Computed values

Formula; System; Theory; Remark; Result
wurtzite GaN with Yb on 16.7% of the cation sites; stress-free, one quasi-random Ga40Yb8N48 cell, single domain; r2SCAN; the same calculation in r2SCAN+rVV10 missed its lab check; "piezoelectric constant d33 6.5 pm/V; piezoelectric constant d31 -2.9 pm/V; piezoelectric constant d15 -3.6 pm/V; piezoelectric constant d33,f of a clamped film (along c) 4.28 pm/V"
amorphous In-Ga-Zn oxide (In:Ga:Zn = 2:1:1); "Ga atom (bonded to 5 O; 2.42 Å from the defect) at an O vacancy (charge +2; the missing O was bonded to 2 In, 1 Ga and 1 Zn; nearest metals In at 2.1 Å, Zn at 2.4 Å, Ga at 2.4 Å, In at 2.7 Å and In at 3.5 Å)"; LAK on r²SCAN geometries; "such values missed their lab check; a learned potential made the glass; the structure isn't a minimum in HSE06"; quadrupole coupling C_Q of ⁷¹Ga -20.1 MHz